DFT results

With revTPSS, we obtain for a sheet of WMoS3Se (+2% uniaxial strain in its plane, at right angles to a shortest lattice vector) (remark: doubtful) a hole effective mass mh* harmonically averaged over directions of 2.792 m_0. Calculations on Au2Bi2ZrO4Se2 (I4/mmm) with HLE17 yield a hole effective mass mh* harmonically averaged over directions of 0.678 m_0.